First-principles data

AuIn4 intermetallic (space group C2/m), (100) surface plane, film thickness 6.1 Å; PBEsol; E_surf 0.52 J/m2
VMo2NbO8 (space group Cmm2); PBE; heat of formation -2.19 eV per atom
B20 PtAl(001) surface, film thickness 9.8 Å; PBE; E_surf 1.38 J/m2
Cd3ZnTe2Se2 (space group Cmm2); PET-OMAD-S (machine-learned potential); average volume per atom 29.5 Å³/atom
hexagonal diamond (C), (0001) surface plane, slab thickness 10.4 Å, H-passivated; PET-OMat-S (machine-learned potential); excess energy per unit surface area vs. the bulk and free H2 molecules -1.131 J/m2
MgLaGa intermetallic (space group P31m), neutral gallium vacancy (V_Ga) (next to 6 La and 3 Mg), 27-site supercell; vdW-DF2; N(E) within ~0.4 eV of EF 0.663 states/eV per atom
Pb5S3Se2(11-20) surface (space group R-3m), film thickness 6.3 Å; PBEsol; E_surf 0.61 J/m2
GeBiSb3Te7 (space group P3m1), neutral Bi-on-Te antisite (site 6 of 7), 36-atom cell, from the pure elements; PBE (remark: doubtful: it includes the strain energy of another functional's geometry); formation energy 1.15 eV
GeSi3 (space group R3m), neutral germanium vacancy (V_Ge), biaxial ε∥ = +1.5% in (0001) ({111} in cubic indices), 28 atoms/cell; PBE; average outward displacement of the defect's nearest neighbors -0.198 Å; maximum host-atom displacement 0.238 Å
YCuZn2 intermetallic (space group Fm-3m); PW91; average volume per atom 16.6 Å³/atom
tetragonal WSi2(001) surface, film thickness 11.7 Å; PBEsol; E_surf 2.81 J/m2
zirconium titanium germanide (ZrTiGe2) (space group Pmma), neutral germanium-on-zirconium antisite (Ge_Zr), 32-site supercell; BLYP; N(E) within ~0.4 eV of EF 0.586 states/eV per atom
titanium tungsten aluminum carbide (TiWAlC) (space group P-3m1); PBE; N(E) within ~0.4 eV of EF 0.360 states/eV per atom
GeBi2Te4, neutral tellurium-on-bismuth antisite (Te_Bi) in a sheet, +1% in-plane biaxial strain, 28-atom supercell; r2SCAN; theoretical largest energy gap near the Fermi level 0.530 eV; theoretical E_LUMO − E_HOMO 0.000 eV
hafnium zirconium titanium nitride (HfZrTiN3) (space group P3m1); LDA; N(E) within ~0.4 eV of EF 0.329 states/eV per atom
BaSi6N8O (space group Cm); r²SCAN+rVV10; theoretical largest energy gap near the Fermi level 4.741 eV; theoretical E_LUMO − E_HOMO 4.741 eV
RuCuAl4 intermetallic (space group I422), (100) surface plane, film thickness 11.9 Å; PBE; work function φ 4.24 eV
titanium tantalum molybdenum silicide (TiTaMo2Si8) (space group C222); vdW-DF-cx; N(E) within ~0.4 eV of EF 0.372 states/eV per atom
Zn2Al3 intermetallic (space group Immm); PET-MAD-S 1.6 (machine-learned potential); average volume per atom 15.6 Å³/atom
tantalum nitride (TaN) (space group P-3m1), neutral nitrogen vacancy (V_N), 36-site supercell; PBEsol; N(E) within ~0.4 eV of EF 0.344 states/eV per atom
BiSc3SeTe5 (space group Cm), 2D sheet, 1 monolayer; r²SCAN+D3(BJ)+SOC (remark: doubtful: it includes the strain energy of another functional's geometry); heat of formation -0.96 eV per atom
Ru5Ir intermetallic (space group R32), neutral ruthenium vacancy (V_Ru) (next to 3 Ir and 9 Ru), 24-atom supercell, Ir-rich conditions; r2SCAN; formation energy 2.65 eV
titanium sulfide (TiS) (space group P-6m2), (11-20) surface plane, film thickness 8.0 Å; PW91 (remark: doubtful: it includes the strain energy of another functional's geometry); E_surf 1.72 J/m2
AlBN2, (11-20) film, about 8 Å thick ({110} on the underlying cubic axes), with As for the outermost Al; PBE; ionization potential (IP) 5.85 eV